DFT results

[r²SCAN+rVV10] amorphous Ge34Si23Se43 (remark: a learned potential made the glass): harmonic specific heat at 100 K = 0.225 kJ/(kg K), harmonic specific heat at 150 K = 0.282 kJ/(kg K), harmonic specific heat at 200 K = 0.316 kJ/(kg K), harmonic specific heat at 250 K = 0.336 kJ/(kg K), harmonic specific heat at 300 K = 0.348 kJ/(kg K), harmonic specific heat at 400 K = 0.362 kJ/(kg K)
[r²SCAN+rVV10] amorphous silicon boron magnesium oxide (Si₀.₅₂B₀.₃₄Mg₀.₁₄O₁.₆₉) (remark: a learned potential made the glass): harmonic specific heat at 500 K = 1.05 kJ/(kg K), harmonic specific heat at 600 K = 1.13 kJ/(kg K)